DFT results

When Al3Pt4Zn (I4/mmm, tetragonal) is calculated with r2SCAN meta-GGA, the real part ε1 of the complex permittivity for 633 nm light is -1.5 and the imaginary dielectric function ε2(633 nm) is 8.6.
When BNiRh2Y (P4/mmm, tetragonal) is calculated with r2SCAN meta-GGA, the stiffness matrix element C11 is 346 GPa, the stiffness matrix element C12 is 121 GPa, the stiffness matrix element C13 is 106 GPa, the stiffness matrix element C33 is 316 GPa, the stiffness matrix element C44 is 62.4 GPa and the stiffness matrix element C66 is 76.8 GPa.
We ran r²SCAN+rVV10 on Ag2GaGeTe4 (I-4, tetragonal) and found that its bulk modulus is 45 GPa.
We ran r²SCAN+rVV10 on BI3 (P63/m) and found that its ⟨V_Bader⟩(B) is 10.8 Å³ and its ⟨V_Bader⟩(I) is 47.0 Å³.
When AgNa2PaTe4 (P2/m, monoclinic) is calculated with r²SCAN+rVV10, the conduction-band density-of-states effective mass is 10 m₀, the 300 K effective density of conduction-band states NC is 8.3e+20 cm^-3, the energy of the next conduction band above the lowest one is 0.05 eV, the mh* is 0.69 m₀, the density-of-states mass md* for holes is 2.2 m₀ and the valence band effective density of states Nv at 300 K is 8e+19 cm^-3.
We ran r2SCAN meta-GGA on AuSc2Sn (I4/mmm, tetragonal) and found that its C_abs/V of a small sphere in water (400–700 nm) is 15 μm²/μm³ and its C_abs/V of a small sphere in water (700–1350 nm) is 9.9 μm²/μm³.
We ran HSE06 hybrid DFT on F5MnNa2 (P21/c, monoclinic) and found that its calculated electronic band gap is 4.07 eV.
We ran r²SCAN+rVV10 on AsNa2Te2 (P212121, orthorhombic) and found that its ⟨V_Bader⟩(Na) is 10.5 Å³, its ⟨V_Bader⟩(As) is 26.1 Å³ and its ⟨V_Bader⟩(Te) is 49.8 Å³.
When CaHg2 (P6/mmm, hexagonal) is calculated with r2SCAN meta-GGA (remark: metallic, and in good metals electrons carry most of the heat), the electronic part of the thermal conductivity at 300 K derived from the electrical resistivity via the W–F law is 30 W/mK, the bulk modulus divided by modulus of rigidity is 2.26, the longitudinal speed of sound is 2.74 km s⁻¹, the shear sound velocity is 1.45 km s⁻¹, the Debye sound velocity vD is 1.62 km s⁻¹, the Debye temperature θD is 164 K and the minimum lattice thermal conductivity κ_min is 0.37 W/mK.
When Rh5Sc2Te (Pbam, orthorhombic) is calculated with r2SCAN meta-GGA, the plasma frequency ωp is 2.41 eV, the Fermi-surface rms average of vF is 2.71 ×10⁵ m/s, the ρλ is 24.2 ×10⁻¹⁶ Ω m², the smallest principal plasma frequency is 1.64 eV, the largest principal plasma frequency is 2.71 eV and the ρλ along the most favorable axis is 18.8 ×10⁻¹⁶ Ω m².
When RhRu2Y3 (P4/mmm, tetragonal) is calculated with r2SCAN meta-GGA, the Y–Ru nearest-neighbor distance is 2.92 angstrom and the Y–Rh nearest-neighbor distance is 2.96 angstrom.
When OTeTl4 (P21/m, monoclinic) is calculated with r²SCAN+rVV10, the C_abs/V of a small sphere in water (400–700 nm) is 8.9 μm²/μm³ and the C_abs/V of a small sphere in water (700–1350 nm) is 1.6 μm²/μm³.
When FeRh6Ru (P4/mmm, tetragonal) is calculated with r2SCAN meta-GGA, the mean atomic volume is 13.6 Å³/atom.
We ran r²SCAN+U on B2O4V (C2/c, monoclinic) and found that its stiffness matrix element C46 is 14.5 GPa.
When AlLa4 (I4/m, tetragonal) is calculated with r2SCAN meta-GGA, the bulk modulus is 36 GPa.
We ran r2SCAN meta-GGA on AlFe2Rh5 (Pbam, orthorhombic) and found that its ρ × λ (worst axis) is 21.0 ×10⁻¹⁶ Ω m² and its spin polarization of the current is 27 %.
When AgCaLaPt (Amm2, orthorhombic) is calculated with r2SCAN meta-GGA, the N(EF) is 0.67 per eV per atom.
We ran r2SCAN meta-GGA on FeGeMo (F-43m, cubic) and found that its stiffness matrix element C11 is 368 GPa, its stiffness matrix element C12 is 145 GPa and its stiffness matrix element C44 is 103 GPa.
We ran r2SCAN meta-GGA on ordered SrNi2Sb1.5As0.5 (P-4m2, tetragonal) and found that its N(EF) is 0.58 per eV per atom.
When CuF6PbTl2 (P-1, triclinic) is calculated with r²SCAN+U, the number of 6s electrons per thallium atom in filled states is 1.9, the centre of gravity of the occupied Tl 6s states with respect to the top of the valence band is -2.63 eV, the number of 6p electrons per thallium atom in filled states is 0.5, the centre of gravity of the occupied Tl 6p states with respect to the top of the valence band is -3.32 eV, the number of 6s electrons per lead atom in filled states is 1.8 and the centre of gravity of the occupied Pb 6s states with respect to the top of the valence band is -5.03 eV.
When AgCl6CoMn (P-31c, trigonal) is calculated with r²SCAN+U, the magnetization M is 0.78 μB/atom.
When B1 ScSe is calculated with r2SCAN meta-GGA, the ⟨V_Bader⟩(Sc) is 11.6 Å³ and the ⟨V_Bader⟩(Se) is 29.1 Å³.
When CuInZrTe3 (P21/m) is calculated with r²SCAN+rVV10, the bulk modulus is 33 GPa.
When V2SeS3 (Pm) is calculated with HSE06 hybrid DFT, the calculated electronic band gap is 0.00 eV.